DFT results

bare Mo(110), ordered monolayer of the phosphonic acid C18H39O3P (R-PO(OH)2 → RPO3* + H2, R = octadecyl), 4.09 molecules per nm², 2 per cell by rev-vdW-DF2 (remark: this kind of calculation missed its lab check; such changes were mostly too negative) -> coating-induced work function change -1.54 eV
clean α-Al2O3(0001) surface, ordered monolayer of the sulfonic acid C8H18O3S (R-SO3H → RSO3* + H*, R = octyl, H* on a surface anion), areal density 3.41 nm⁻², 2-molecule supercell by optB88-vdW on rev-vdW-DF2 geometries (remark: this kind of calculation missed its lab check; such changes were mostly too negative) -> change in work function after coating, taken as the vacuum-level step with band bending neglected -0.03 eV